{"compound": "orthorhombic Mg₂Au₃Cu intermetallic", "space_group": "Cmmm", "system": "(010) face, slab thickness = 13.4 Å", "method": "WC", "DOS within ~0.2 eV of EF [states/eV per atom]": 0.300}
{"compound": "tetragonal ScAg₄ intermetallic", "space_group": "I4/m", "system": "(110) face, slab thickness = 4.6 Å", "method": "PBEsol", "remark": "doubtful", "DOS within ~0.2 eV of EF [states/eV per atom]": 0.575}
{"compound": "BaMgGaSn2", "space_group": "I-4m2", "system": "(100) surface, 4.7 Å film", "method": "PBEsol", "DOS within ~0.2 eV of EF [states/eV per atom]": 0.901}
{"compound": "In2SbSe", "space_group": "P4/mmm", "method": "r2SCAN", "DOS within ~0.2 eV of EF [states/eV per atom]": 0.302, "⟨vF⟩ [10⁵ m/s]": 9.863}
{"compound": "orthorhombic LaNiAu₂ intermetallic", "space_group": "Cmcm", "method": "PBEsol", "DOS within ~0.2 eV of EF [states/eV per atom]": 0.525}
{"compound": "tetragonal NbCo₂Al₃ intermetallic", "space_group": "P4/mmm", "system": "(110) face, slab thickness = 8.0 Å", "method": "MS-PBEl", "DOS within ~0.2 eV of EF [states/eV per atom]": 0.796}
{"compound": "Ba5As2", "space_group": "C2/c", "system": "(001) surface, 12.9 Å film", "method": "r2SCAN", "DOS within ~0.2 eV of EF [states/eV per atom]": 0.784}
{"compound": "Zr2TaGe6", "space_group": "C222", "method": "HSE06", "DOS within ~0.2 eV of EF [states/eV per atom]": 0.240}
{"compound": "Ca4LaSe5", "space_group": "I4/mmm", "system": "(110) surface, 8.9 Å film", "method": "HISS", "DOS within ~0.2 eV of EF [states/eV per atom]": 0.144}
{"compound": "ScZr2Au6", "space_group": "C2/m", "system": "(010) surface, 7.7 Å film", "method": "r2SCAN+SOC", "DOS within ~0.2 eV of EF [states/eV per atom]": 0.511}
{"compound": "rhombohedral InAu₃Sn₃ intermetallic", "space_group": "R3̄", "system": "(0001) face, slab thickness = 11.9 Å", "method": "r2SCAN", "DOS within ~0.2 eV of EF [states/eV per atom]": 0.382}
{"compound": "La4CuZn", "space_group": "P4/mmm", "system": "(110) surface, 7.9 Å film", "method": "HSE12", "DOS within ~0.2 eV of EF [states/eV per atom]": 0.626}
{"compound": "tetragonal MoRh intermetallic", "space_group": "P4/mmm", "method": "MS0", "DOS within ~0.2 eV of EF [states/eV per atom]": 0.480, "⟨vF⟩ [10⁵ m/s]": 7.630}
{"compound": "Nb₂C (niobium carbide)", "system": "(010)-oriented slab, thickness: approx. 8 Å", "method": "r2SCAN", "DOS within ~0.2 eV of EF [states/eV per atom]": 0.624}
{"compound": "Zr3ZnN", "space_group": "Cmcm", "system": "(110) surface, 9.5 Å film", "method": "r2SCAN", "DOS within ~0.2 eV of EF [states/eV per atom]": 0.859}
{"compound": "Pt2Cu", "space_group": "Pnma", "system": "(001) surface, 16.2 Å film", "method": "HSE06", "DOS within ~0.2 eV of EF [states/eV per atom]": 0.528}